First-principles data

formula & symmetry & system & functional & remark & result \\
\hline
diffusion of the pair of substitutional As and a vacancy on Si sites along the Σ19 (331)[1-10] symmetric tilt grain boundary in diamond-cubic Si & - & charge state q = 0 & DFT (r2SCAN) & not checked against measurements & Em along [1-10] 1.77 eV; Em along [11-6] 2.29 eV; lowest-direction migration energy relative to bulk 0.63 eV; migration barrier in the easiest direction minus the bulk's, plus the segregation energy -0.36 eV \\
hexagonal TaB2 (tantalum diboride) & No. 191 & vacancy-assisted magnesium migration, substitutional on the Ta site, paired with V_Ta & DFT (r2SCAN) & not checked against measurements; the ideal crystal is unstable in this method; a structure wasn't relaxed in its final electronic state; activation energies built on it missed their lab check & in-plane migration barrier, (001) plane 6.45 eV; upper bound on the 3D migration barrier 8.65 eV; energy of the highest solute–vacancy exchange transition state above the lowest-energy solute–vacancy pair 3.00 eV \\
tetragonal Ti2CN & No. 141 & Pt_i diffusion, atomically ordered alloy & DFT (r2SCAN) & not checked against measurements & Em along [100] 1.38 eV; 3D migration barrier 1.75 eV; formation energy of the highest transition state for Pt migration, referenced to bulk Pt 10.58 eV; E_int − E_min, with E_int for the true interstitial and E_min for the lowest-energy form, on a host site 0.92 eV; migration barrier for purely interstitial diffusion, without occupying a host lattice site 0.46 eV \\
orthorhombic RhSi (rhodium silicide) & No. 62 & Mo_i diffusion, c > a > b & PBEsol on r²SCAN geometries & not checked against measurements & Em along [010] 0.93 eV; 3D migration barrier 1.55 eV; formation energy of the highest transition state for Mo migration, referenced to bulk Mo 5.21 eV; E_int − E_min, with E_int for the true interstitial and E_min for the lowest-energy form, on a host site 0.64 eV; migration barrier for purely interstitial diffusion, without occupying a host lattice site 1.10 eV \\